Simulation summary

Within r2SCAN, harmonic, InAlN2 (indium aluminum nitride) in Pna2_1, No. 33 is found to have a maximum phonon frequency (r2SCAN) of 801 cm^-1, a lowest cell-doubling phonon frequency (r2SCAN, negative if imaginary) of 85 cm^-1 and a r2SCAN upper-to-lower edge frequency ratio of the lowest phonon band gap (1 if no gap) of 1.40. Within HSE, LiInSb2 in Pca21 is found to have a theoretical minimum direct energy gap of 0.26 eV. Within r2SCAN+U, K2MgV2O7 in P-421m is found to have a theoretical bandgap of 4.1 eV. Within isotropic Eliashberg theory in r2SCAN, intermetallic Li2Cu in Fmmm, No. 69 (spin-orbit: if heavy) is found to have a superconducting transition temperature from isotropic Eliashberg theory of 0.0 K. CrTaO4 (chromium tantalum oxide) in Pmc2_1, No. 26 (temperature: 300) was studied in Boltzmann equation in PET-OMat, on a structure that the potential relaxed and DFT didn't, where its wave-like tunneling fraction of κ_L at room temperature from the Boltzmann transport equation with a machine learning potential equals 2.00 %, its fraction of the scattering of heat-carrying phonons arising from four-phonon (4ph) processes at room temperature in a Boltzmann transport calculation with a machine learning interatomic potential (MLIP) equals 7.0 %, its phonon MFP at 50% of cumulative κ_L at room temperature from the Boltzmann transport equation with an MLIP equals 54.9 nm, its a-axis lattice thermal conductivity at room temperature (BTE, machine-learned potential) equals 29.21 W/mK, its lattice thermal conductivity along the b axis at room temperature from the Boltzmann transport equation with a machine-learning potential equals 8.98 W/mK and its lattice thermal conductivity along the c axis at room temperature (BTE, MLIP) equals 9.08 W/mK. A (10-13) slab of GaGeSe in P3m1, No. 156 was studied in r2SCAN+D4, where its specific surface energy equals 0.7 J m-2. NiB (nickel boride) in Cmcm, No. 63 was studied in r²SCAN, where its modulus of rigidity equals 121 GPa and its Young's modulus of elasticity equals 318 GPa. Within Boltzmann equation in r2SCAN+rVV10, with K's mass set to 132.9, Cs3K2SnP3 in P21/c (temperature: 300, mass of: K, mass: 132.9) is found to have an average lattice thermal conductivity at room temperature (BTE, r2SCAN) with the atomic mass of one element changed of 0.43 W/mK, a largest eigenvalue of κ_lat (r2SCAN, phonon BTE, T = 300 K, one element's mass altered) of 0.45 W/mK, a r2SCAN BTE phonon thermal conductivity κ_ph in the direction of poorest heat conduction at room temperature, with one element assigned a different mass of 0.41 W/mK, a κ_L,max/κ_L,min at room temperature (r²SCAN, BTE, mass of one element modified) of 1.10, a r2SCAN BTE isotope-pure κ_ph at room temperature, averaged over directions, with one element assigned a different mass of 0.43 W/mK and a mean phonon Γ/ω at room temperature (r2SCAN BTE, atomic mass of one species altered) of 3.15 %.